Simulation summary

tetragonal Sc₃HfGe₄Sb₄ (space group I4mm) by PET-OMAD-S (machine-learned potential) => E_f -0.59 eV per atom
tetragonal AgTi₂ (space group I4/mmm), Y atom occupying an Ag lattice site (Y_Ag), 1 of 9 replaced by r2SCAN+SOC => DOS near E_F (about ±0.4 eV) 0.862 states/eV per atom
NaSbS2, (001) film, about 11 Å thick, with Ag for the outermost Na by HSEsol => conduction band minimum below the vacuum level 4.71 eV
tetragonal V₅S₄ (space group I4/m) by r2SCAN meta-GGA => computed VBM–CBM gap 0.00 eV
PdPb2 (space group I4/mcm) by OFR2 => DOS near E_F (about ±0.4 eV) 0.460 states/eV per atom
tetragonal Mn₂Ge(0 0 1) slab (space group I4/mmm), 12.3 Å thick by DFT-LDA (remark: doubtful) => DOS near E_F (about ±0.2 eV) 1.004 states/eV per atom, spin polarization ratio near the Fermi energy -41.38 %
Z-phase CrTaN(1 0 0) slab, 12.0 Å thick by PBEsol+DMFT => max. long-lived d moment (PM state) 1.049 Bohr magnetons, maximum instantaneous local moment of a d shell 2.301 Bohr magnetons, mass enhancement m*/m 1.446
rhombohedral Cr₂Ta₂O₁₁ (space group R-3m) by HSE06+D3 => electron band mass 0.94 m_0
B2 RuTi by rev-vdW-DF2 => DOS near E_F (about ±0.4 eV) 0.307 states/eV per atom
tetragonal Rh₂Ru(0 0 1) slab (space group I4/mmm), 5.7 Å thick by r2SCAN meta-GGA => mean NN distance 2.605 Å, extent of the slab's atomic coordinates along the surface normal 3.574 Å, min. internuclear distance 2.605 Å
BiSbTe (space group Pnma), neutral Bi-on-Te antisite, 24-atom cell, from the pure elements by HSE06 hybrid DFT (remark: doubtful: it includes the strain energy of another functional's geometry) => defect formation energy 0.99 eV
rhombohedral GaCr₃Zn₂Se₈ (space group R-3m), neutral Ga-on-Cr antisite defect (Ga_Cr), 28-atom supercell by PBEsol+DMFT (remark: not the ground state) => max. long-lived d moment (PM state) 3.236 Bohr magnetons, maximum instantaneous local moment of a d shell 3.436 Bohr magnetons